Computed values

Q: What does r2SCAN (on a learned potential's structure) give for a Σ5(310) grain boundary in Cu with C in hole 1 and C in hole 3 and O for its tight atom?
A: The specific resistance is 1.232 fΩ m².